Q: What does r2SCAN+rVV10 with HSE06 band edges give for a PbO(100)/BaNiO3(10-10) junction?
A: The hole barrier from the film into the substrate is 0.56 eV and the electron barrier from the substrate into the film is 0.27 eV.